Computed values

crystal  symmetry  system  functional  result  measured
ilmenite-type MnNiO$_3$  -  -  HSE06 hybrid DFT  lattice parameter a 4.884 Å; c lattice constant 13.62 Å; calculated density 5.725 g cm⁻³; ⟨d$_{NN}$⟩ 1.897 Å; distance from manganese to the closest atom in its first coordination shell 1.873 Å; distance from manganese to the furthest atom in its first coordination sphere 1.903 Å  a = 4.901 Å (ilmenite, 298 K)
tetragonal MgHg$_4$STe$_4$  I$\bar{4}$m2, #119  under 3 GPa pressure  r2SCAN meta-GGA  lattice parameter a 4.488 Å; c lattice constant 30.91 Å; calculated density 7.303 g cm⁻³; ⟨d$_{NN}$⟩ 2.700 Å; distance from mercury to the closest atom in its first coordination shell 2.579 Å; distance from mercury to the furthest atom in its first coordination sphere 2.788 Å  -
trigonal ordered WSe$_{1.25}$Te$_{0.75}$  P3m1, #156  +3% uniaxial deformation along [1$\bar{1}$00]  r²SCAN+rVV10  lattice parameter a 3.456 Å; c lattice constant 26.98 Å; calculated density 9.165 g cm⁻³; ⟨d$_{NN}$⟩ 2.598 Å; distance from tungsten to the closest atom in its first coordination shell 2.542 Å; distance from tungsten to the furthest atom in its first coordination sphere 2.726 Å  -
cubic AlSb  -  -  HSE06 hybrid DFT  lattice parameter a 6.169 Å; calculated density 4.208 g cm⁻³; ⟨d$_{NN}$⟩ 2.671 Å; distance from aluminum to the closest atom in its first coordination shell 2.671 Å; distance from aluminum to the furthest atom in its first coordination sphere 2.671 Å  a = 6.136 Å (zincblende, 298 K), density 4.28 g/cm³
tetragonal ordered Mg$_{0.5}$Zn$_{0.5}$O  P4/nmm, #129  under 3 GPa pressure  r2SCAN meta-GGA  lattice parameter a 2.982 Å; c lattice constant 8.433 Å; calculated density 5.388 g cm⁻³; ⟨d$_{NN}$⟩ 2.089 Å; distance from zinc to the closest atom in its first coordination shell 2.109 Å; distance from zinc to the furthest atom in its first coordination sphere 2.135 Å  -
gamma-TiAl  -  -3% uniaxial deformation along [001]  r2SCAN meta-GGA  lattice parameter a 2.844 Å; c lattice constant 3.932 Å; calculated density 3.909 g cm⁻³; ⟨d$_{NN}$⟩ 2.812 Å; distance from aluminum to the closest atom in its first coordination shell 2.812 Å; distance from aluminum to the furthest atom in its first coordination sphere 2.844 Å  TiAl (tetragonal P4/mmm): a = 2.831, c = 4.067 Å (phase in multiphase Ta-doped Ti-Al alloy, XRD Rietveld refinement); unstrained TiAl (γ, L1_0, P4/mmm): density 3.837 g/cm³
tetragonal Ga$_6$P$_2$As$_3$Sb  P$\bar{4}$m2, #115  +2% (001) biaxial strain  HSE06 hybrid DFT  lattice parameter a 4.100 Å; c lattice constant 16.77 Å; calculated density 4.871 g cm⁻³; ⟨d$_{NN}$⟩ 2.463 Å; distance from antimony to the closest atom in its first coordination shell 2.604 Å; distance from antimony to the furthest atom in its first coordination sphere 2.604 Å  -
tetragonal sodium yttrium fluoride (NaYF$_4$)  P4/mmm, #123  -  r2SCAN meta-GGA  lattice parameter a 3.786 Å; c lattice constant 5.432 Å; calculated density 4.008 g cm⁻³; ⟨d$_{NN}$⟩ 2.296 Å  NaYF4 (β, fluorite structure, Fm-3m): density 3.87 g/cm³ (298 K)